Computed values

crystal; space group; system; theory; remark; result
Co2Pt5Ni5; No. 12; Ga substitutional on Pt (next to 8 Ni and 4 Pt), 1 of 15 replaced; PBEsol; -; substitution energy E_sub -1.3 eV
Ca3Al2Si2(010); No. 71; 11.1 Å thin film; HSE06; -; computed band gap E_g 0.0 eV
Sc2Te3; R-3; -; HSEsol; -; computed minimum direct band gap 1.069 eV
Hf3Pd2CuZn3; No. 189; In substitutional on Zn, 16.7% In doping; PBEsol; -; D(E) averaged from about 0.4 eV below to about 0.4 eV above E_F 0.566 states/eV per atom
iron(II) selenate (FeSeO4); No. 31; (100) facet, 11.9 Å thin film; PBEsol; not the ground state; E_vac − E_F 5.6 eV
CoNiGe2; Pmn21; (010) surface, 5.3 Å film; PBEsol; -; E_vac − E_F 4.7 eV
Ba2RuIrGa6; No. 225; -; PBEsol; -; D(E) averaged from about 0.4 eV below to about 0.4 eV above E_F 0.368 states/eV per atom
ZrRhAs; Pnma; (010) surface, 3.9 Å film; WC; doubtful: it includes the strain energy of another functional's geometry; γ_surf 2.0 J/m^2
Pt7Cu; No. 225; Ag substitutional on Cu, 1 of 4 replaced; PET-OMat-S (machine-learned potential); -; substitution energy E_sub 0.5 eV
Pt3Ge2; No. 63; As substitutional on Ge (7-fold site), 1 of 12 replaced; HSE06; -; D(E) averaged from about 0.4 eV below to about 0.4 eV above E_F 0.305 states/eV per atom
Pt2GeSn; Pmmn; (100) surface, 11.9 Å film; r2SCAN+rVV10; doubtful; D(E) averaged from about 0.2 eV below to about 0.2 eV above E_F 0.332 states/eV per atom
Ag2Cu3; No. 166; -; PET-OMat-S (machine-learned potential); -; minimum optical phonon frequency ω_min at the Γ point (imaginary modes negative) 46.54 1/cm
BaSc2ZrO6; Pmn21; La substituting for Ba, 1 in 4; r2SCAN+rVV10; -; "total spin magnetic moment of the cell 1 μ_B; highest spin moment of any atom 0.079 μ_B"
Cu4BiP10; No. 160; Ge substitutional on Bi, 1 of 4 replaced; r2SCAN; -; substitution energy E_sub -0.1 eV
MoSeTe; Imm2; S substituting for Se (site 2 of 2), 1 in 8; HSE06; doubtful: it includes the strain energy of another functional's geometry; substitution energy E_sub -0.3 eV
ordered Ge1.5Si1.5N4; No. 174; -; r2SCAN; -; "unit cell dimension a 7.823 angstrom; lattice parameter c 2.991 angstrom"